formula; symmetry; system; theory; result
orthorhombic Fe-Co-Pt-Ni compound Fe4Co2PtNi; Amm2; -3.6% [100] uniaxial strain; PBEsol; "longest Co–neighbour distance in the first coordination sphere 2.899 Å; average strain perpendicular to the loading direction 1.227 %"
orthorhombic W2CoPtP2 (tungsten cobalt platinum phosphide); Pmn21; -; PBE; longest Co–neighbour distance in the first coordination sphere 2.192 Å
monoclinic IrCoNi2Si4 (iridium cobalt nickel silicide); Pm; +2.4% equibiaxial strain in (001); PBEsol; "longest Co–neighbour distance in the first coordination sphere 2.772 Å; strain along the (001) plane normal -2.344 %"
Co4NiSi10; Immm; -; r²SCAN; longest Co–neighbour distance in the first coordination sphere 2.317 Å
Fe3CoNi8; Pmmm; -3.6% biaxial strain in the (001) plane; PBEsol; "longest Co–neighbour distance in the first coordination sphere 2.474 Å; strain along the (001) plane normal 4.043 %"
monoclinic Fe-Co compound FeCo2; C2/m; -0.75% [001] uniaxial strain; PBEsol; "longest Co–neighbour distance in the first coordination sphere 2.510 Å; average strain perpendicular to the loading direction 0.217 %"
orthorhombic PtCoSi2 (platinum cobalt silicide); Pmc21; +2.4% [100] uniaxial strain; PBE; "longest Co–neighbour distance in the first coordination sphere 2.887 Å; average strain perpendicular to the loading direction -0.754 %"
orthorhombic W-Co-Ni compound W2CoNi; Pmmm; +2.25% equibiaxial strain in (001); PBE; "longest Co–neighbour distance in the first coordination sphere 2.730 Å; strain along the (001) plane normal -1.199 %"
orthorhombic Fe-Co compound Fe2Co; Fmmm; +1.5% equibiaxial strain in (010); PBEsol; "longest Co–neighbour distance in the first coordination sphere 2.449 Å; strain along the (010) plane normal -1.115 %"
monoclinic Ir-Co compound IrCo2; C2/c; -2.25% equibiaxial strain in (001); PBE; "longest Co–neighbour distance in the first coordination sphere 2.578 Å; strain along the (001) plane normal 1.281 %"
Fe5Co2Ni3; P2/m; -1% uniaxial strain along [010]; PBEsol; "longest Co–neighbour distance in the first coordination sphere 2.496 Å; average strain perpendicular to the loading direction 0.281 %"
orthorhombic Mn-Fe-Ni-Co compound MnFe3Ni3Co; Pmm2; under an applied pressure of 6 GPa; PBEsol; "longest Co–neighbour distance in the first coordination sphere 2.807 Å; volumetric change -3.108 %"
orthorhombic Fe-Co compound FeCo3; Pmm2; -1% equibiaxial strain in (001); PBEsol; "longest Co–neighbour distance in the first coordination sphere 2.492 Å; strain along the (001) plane normal 0.912 %"
WMn3Co4P4; Pm; +2.25% biaxial strain in the (100) plane; PBE; "longest Co–neighbour distance in the first coordination sphere 2.761 Å; strain along the (100) plane normal -1.981 %"
orthorhombic CoNiGeSi; Pmm2; -3% equibiaxial strain in (100); r²SCAN; "longest Co–neighbour distance in the first coordination sphere 3.132 Å; strain along the (100) plane normal 5.666 %"
CoAl; C2/m; -2% biaxial strain in the (010) plane; PBE; "longest Co–neighbour distance in the first coordination sphere 2.978 Å; strain along the (010) plane normal 1.439 %"
Co2Ni2SiGe; Pm; -0.75% uniaxial strain along [001]; PBEsol; "longest Co–neighbour distance in the first coordination sphere 2.754 Å; average strain perpendicular to the loading direction 0.263 %"
orthorhombic WCoSi (tungsten cobalt silicide); Amm2; -1.6% [010] uniaxial strain; PBE; "longest Co–neighbour distance in the first coordination sphere 2.756 Å; average strain perpendicular to the loading direction 0.381 %"
orthorhombic Y-Nb-Co-Au compound YNbCoAu; Amm2; -; r²SCAN; longest Co–neighbour distance in the first coordination sphere 2.724 Å
monoclinic ordered CoGe0.25Si0.75; P21; under an applied pressure of 7.5 GPa; PBE; "longest Co–neighbour distance in the first coordination sphere 2.786 Å; volumetric change -3.336 %"
monoclinic Fe-Co-Pt-Ni compound Fe4CoPt2Ni; Cm; -2.25% equibiaxial strain in (001); PBEsol; "longest Co–neighbour distance in the first coordination sphere 2.638 Å; strain along the (001) plane normal 2.686 %"
orthorhombic Fe-Co-Ni compound FeCoNi; Imm2; +2% [100] uniaxial strain; PBEsol; "longest Co–neighbour distance in the first coordination sphere 2.496 Å; average strain perpendicular to the loading direction -0.646 %"
orthorhombic Co-Cu-Sn compound Co3Cu3Sn2; Pmm2; -0.75% [010] uniaxial strain; PBEsol; "longest Co–neighbour distance in the first coordination sphere 2.796 Å; average strain perpendicular to the loading direction 0.269 %"
orthorhombic Rh-Co-Ni compound RhCo2Ni; Pmm2; -1.2% [010] uniaxial strain; PBE; "longest Co–neighbour distance in the first coordination sphere 2.654 Å; average strain perpendicular to the loading direction 0.328 %"